Q: What does PBEsol ΔSCF on r²SCAN+rVV10 geometries give for a surface Hf atom (bonded to 6 O, and to O of the adsorbate; 3.0 Å below the adsorbate-free surface's top heavy atom) beside the adsorbed product of the step O-AlMe2* + H2O → O-AlMe(OH)* + CH4 (earlier: AlMe3 monomer binds at O-H and loses Me as CH4) on a-HfO2 (6.7 OH/nm²) (coverage 0.84 per nm²) (remark: its lab check passed, but had no case like this; one small patch, and a learned potential made the glass; its calibration, in a metal, may not carry over; the product may have lower forms; less sure for a transition metal in a compound)?
A: The Hf 4f7/2 core-level binding energy (CLBE, from the surface's pre-adsorption vacuum level, aligned to one measured peak) is 20.64 eV.